{"formula": "calcium gallium oxide (CaGa₄O₇)", "sg": "#15", "case": "B incorporated on the Ga sublattice (site 2 of 2), 1 in 16", "xc": "HSE06", "substitution energy [eV]": -0.54}
{"formula": "modified-fluorite ruthenium oxide", "case": "Pt incorporated on the Ru sublattice, 1 in 8", "xc": "LDA", "remark": "doubtful: it includes the strain energy of another functional's geometry", "substitution energy [eV]": 1.58}
{"formula": "vanadium molybdenum nitride (VMoN₂)", "sg": "#187", "case": "Ta incorporated on the vanadium sublattice, 1 in 9", "xc": "PBEsol", "substitution energy [eV]": 0.42}
{"formula": "ordered Ge₀.₉₃₇₅Si₀.₀₆₂₅", "sg": "#42", "case": "Ga incorporated on the Ge sublattice (site 4 of 5), 1 in 30", "xc": "LDA", "remark": "doubtful: it includes the strain energy of another functional's geometry", "substitution energy [eV]": 0.11}
{"formula": "wurtzite-derived zinc silicon nitride", "case": "Mn incorporated on the Si sublattice, 1 in 8", "xc": "r²SCAN", "substitution energy [eV]": 3.72}
{"formula": "magnesium scandium sulfide (MgSc₃S)", "sg": "#221", "case": "Fe incorporated on the Mg sublattice, 1 in 8", "xc": "BLYP", "remark": "doubtful: it includes the strain energy of another functional's geometry", "substitution energy [eV]": 1.03}
{"formula": "ε-Al₈Fe₅", "case": "Ti incorporated on the Fe sublattice (12-fold site), 1 in 10", "xc": "rMS-RPBEl", "remark": "doubtful: it includes the strain energy of another functional's geometry", "substitution energy [eV]": 0.57}
{"formula": "Ti5Nb3C2N6", "sg": "Pm", "case": "Sb substituting for Nb (next to 1 C and 5 N), 1 in 6", "xc": "r²SCAN+SOC", "remark": "doubtful: it includes the strain energy of another functional's geometry", "substitution energy [eV]": 6.65}
{"formula": "Ge₉SiSn₂", "sg": "#156", "case": "Ga incorporated on the Sn sublattice (site 1 of 2), 1 in 8", "xc": "r²SCAN", "remark": "doubtful", "substitution energy [eV]": -0.39}
{"formula": "AsLa₂Se", "sg": "#141", "case": "Sb incorporated on the As sublattice, 1 in 8", "xc": "r²SCAN+SOC", "remark": "doubtful: it includes the strain energy of another functional's geometry", "substitution energy [eV]": 0.91}
{"formula": "YRhAuAg", "sg": "Pmmm", "case": "Li substituting for Ag, 1 in 8", "xc": "r²SCAN-L", "remark": "doubtful: it includes the strain energy of another functional's geometry", "substitution energy [eV]": -0.32}
{"formula": "Y9In3O2", "sg": "P-3m1", "case": "Cd substituting for In (site 1 of 2), 1 in 6", "xc": "HSE06", "substitution energy [eV]": 0.60}
{"formula": "intermetallic Sc₅Co₂Ag", "sg": "#69", "case": "Pd incorporated on the Ag sublattice, 1 in 4", "xc": "r²SCAN", "substitution energy [eV]": -1.27}
{"formula": "Cd5SSeTe3", "sg": "P1", "case": "Ga substituting for Cd (next to 1 S, 2 Se and 1 Te), 1 in 15", "xc": "PET-MAD-S 1.6 (machine-learned potential)", "substitution energy [eV]": 0.70}
{"formula": "titanium niobium silicide (Ti₃Nb₃Si₄)", "sg": "#38", "case": "Mn incorporated on the Ti sublattice (6-fold site), 1 in 9", "xc": "HSE06", "remark": "doubtful: it includes the strain energy of another functional's geometry", "substitution energy [eV]": 2.38}
{"formula": "LaYO₃ (lanthanum yttriate)", "sg": "#187", "case": "Sr incorporated on the La sublattice, 1 in 6", "xc": "r²SCAN+SOC", "substitution energy [eV]": 3.49}
{"formula": "barium gallium oxide (Ba₆Ga₂O)", "sg": "#14", "case": "La incorporated on the Ba sublattice (site 1 of 3), 1 in 24", "xc": "PET-OMat-S (machine-learned potential)", "substitution energy [eV]": -0.17}
{"formula": "Pb₂S₃Se₃Sn₄", "sg": "#10", "case": "Ga incorporated on the Sn sublattice (site 1 of 2), 1 in 8", "xc": "BEEF-vdW", "remark": "doubtful: it includes the strain energy of another functional's geometry", "substitution energy [eV]": 0.39}
{"formula": "CdPb₅Se₃Te₃", "sg": "#1", "case": "Bi incorporated on the Te sublattice (next to 1 Cd and 5 Pb), 1 in 6", "xc": "LDA", "remark": "doubtful: it includes the strain energy of another functional's geometry", "substitution energy [eV]": 1.45}
{"formula": "CuBC₄N₄ (copper(I) tetracyanoborate)", "sg": "#215", "case": "Bi incorporated on the C sublattice, 1 in 16", "xc": "LDA", "remark": "doubtful: it includes the strain energy of another functional's geometry", "substitution energy [eV]": 3.61}
{"formula": "rubidium platinum sulfide (Rb₂Pt₃S₄)", "sg": "#69", "case": "Bi incorporated on the S sublattice, 1 in 16", "xc": "r²SCAN", "substitution energy [eV]": 2.04}
{"formula": "intermetallic Cr₃Ir", "sg": "#223", "case": "Al incorporated on the Ir sublattice, 1 in 8", "xc": "optPBE-vdW", "substitution energy [eV]": -0.16}
{"formula": "intermetallic PdAl", "sg": "#198", "case": "Cu incorporated on the Al sublattice, 1 in 16", "xc": "HSE06", "substitution energy [eV]": 1.84}
{"formula": "intermetallic Ba₄AgIn", "sg": "#123", "case": "Pb incorporated on the Ag sublattice, 1 in 4", "xc": "HSE06", "substitution energy [eV]": -1.54}